Simulation summary

a-InGaZnO4 at a low density of 5.24 g/cm³, Ga atom (bonded to 4 O at 1.82 to 1.86 Å), defect-free, melt-quenched sample 3
functional: LAK on r2SCAN geometries
remark: such values missed their lab check; a learned potential made the glass
gallium-71 quadrupolar coupling C_Q: -15.4 MHz